Calculated properties

HSE gives interstitial cobalt (Co_i) diffusion in InP (q=+1, unpaired electrons: 2) (remark: The search reached its limit of time before it had tried every likely hop, so a lower path is likelier than usual) a migration energy (Em) for three-dimensional transport of 0.50 eV. r²SCAN+rVV10 gives Sr6RhPt (Amm2) a lattice strain on going from bulk to free-standing monolayer of 0.0 %, a center-to-center distance between adjacent layers in the bulk of 6.93 Å and a distance of closest approach between atoms of different layers of 4.32 Å. r²SCAN predicts that the (010) surface of Ca5Ga2N4 (Cmce) (ending in half a plane of N over half a plane of Ca, half a plane of Ca, half a plane of N and Ca) has an average surface stress (fxx + fyy)/2 (positive in tension) of 0.6 N/m. HSE predicts that H_i in hexagonal BN has a metastable trap level Et − Ev (+/0) of 3.61 eV, a metastable donor ionization energy (+/0) of 1.94 eV, a metastable acceptor ionization energy (0/−) of 2.48 eV and a metastable trap depth Ec − Et (0/−) of 3.07 eV.